{"compound": "Ti3CrIn2C2", "space_group": "#156", "method": "r2SCAN", "net moment [μB per atom]": 0.24}
{"compound": "C26H28CoN4O12", "space_group": "#2", "method": "r2SCAN+rVV10", "shear modulus [GPa]": 8.0, "Young's modulus [GPa]": 21.1, "Poisson ratio": 0.32, "density [g/cm³]": 1.59, "hydrostatic bulk modulus [GPa]": 15.1, "universal anisotropy index": 13}